ZrAu [Pmma]
functional: HSE06
calculated band gap Eg: 0.00 eV

Ti2SiN [R-3m]
functional: r²SCAN
calculated band gap Eg: 0.00 eV